CCSD(T)//ωB97X-D3(BJ) run on gas-phase ion-pair formation e⁻ + BMe3(thf) → BMe2(thf)⁺ + CH3⁻ + e⁻, thf: tetrahydrofuran (remark: not checked against measurements) finished: thermodynamic energy threshold E_thr at 0 K = 8.03 eV
B2GP-PLYP-D3(BJ)//ωB97X-D3(BJ) run on the gas-phase ion-pair formation e⁻ + Co(tBu-dad)2 → Co(tBu-dad)⁺ + tBu-dad⁻ + e⁻, tBu-dad: 1,4-di-tert-butyl-1,4-diazabutadiene (remark: not checked against measurements) finished: thermodynamic energy threshold E_thr at 0 K = 8.10 eV